Computed values

Formula  Symmetry  System  Method  Remark  Result
Mg2Cd2STe3  Cm  at 1.5 GPa  GGA-PBEsol  -  volume 29.9 Å³/atom
TaV$_{3}$Nb$_{2}$Ru$_{2}$  Fmmm  -  DFT-LDA  doubtful: it includes the strain energy of another functional's geometry  energy of mixing from Ta2NbRu and V2NbRu in the P4/mmm structure 30.85 meV/atom
Pt$_{3}$Rh  Pm$\bar{3}$m  under 6 GPa pressure  GGA-PBEsol  -  lowest optical phonon at the zone centre (negative if imaginary) 138.6 cm⁻¹
CaLuZn  I4mm  -  GGA-PBEsol  -  density of states within about 0.2 eV of the Fermi level 0.909 states/eV per atom; mean Fermi velocity 2.799 10⁵ m/s; shear modulus (Hill average) 26.57 GPa; Young's modulus (Hill average) 65.57 GPa; elastic constant C11 70.92 GPa; elastic constant C12 25.22 GPa
InGeSbSe$_{4}$  R3m  +4.5% [11$\bar{2}$0]/[0001] shear strain  r2SCANh  -  calculated band gap 0.31 eV
HfZrRh$_{6}$  P4/mmm  -  r²SCAN  -  calculated band gap 0.00 eV
NaNbS$_{3}$  R$\bar{3}$  -  r²SCAN  -  mean electron effective mass 1.02 m_e
GaAl$_{4}$P$_{5}$  I$\bar{4}$  under biaxial strain of +0.5% in the (110) plane  GGA-PBEsol  -  energy relative to the unstrained cell 0.487 meV/atom; mean in-plane stress, positive in tension 0.762 GPa
GaSeI  P2$_{1}$/m  -  DD-RSH-CAM  -  calculated smallest direct gap 2.522 eV
K$_{2}$FeGeTe$_{4}$  I$\bar{4}$2m  uniaxial [001] strain of +1%, laterally clamped  r²SCAN  -  largest spin moment on one atom 3.522 μB; energy relative to the unstrained cell 0.622 meV/atom; uniaxial stress, positive in tension 0.595 GPa
TiNi2  Fd-3m  -  PBEsol+DMFT  -  largest lasting moment of a d shell in the paramagnet 0.277 μB; largest instantaneous moment of a d shell 1.656 μB; mass enhancement of the quasiparticles 1.344
Sb$_{3}$GaP$_{4}$  P3m1  -  HSE  -  mean electron effective mass 0.45 m_e